Zr-substituted Ti5Si3(0001) (one Si replaced in the terminating Si/Ti plane) was studied in rev-vdW-DF2, where its height of Zr relative to the top atomic plane of the clean surface equals 0.49 Å, its displacement Δr of Zr from its nominal lattice site equals 0.51 Å, its Zr–Ti nearest-neighbour distance equals 2.73 Å, its q_Bader(Zr) equals -0.24 e and its largest atomic displacement in the host lattice equals 0.12 Å.
Within rev-vdW-DF2, substitutional Zr on a top-layer N site of the TiN(100) surface (off-site relaxation of Zr) (remark: metastable, as the impurity lies lower away from the site) is found to have a height of Zr relative to the top atomic plane of the clean surface of 1.52 Å, a displacement Δr of Zr from its nominal lattice site of 1.52 Å, a Zr–Ti nearest-neighbour distance of 2.78 Å, a Zr–N nearest-neighbour distance of 3.38 Å, a q_Bader(Zr) of -0.15 e and a largest atomic displacement in the host lattice of 0.14 Å.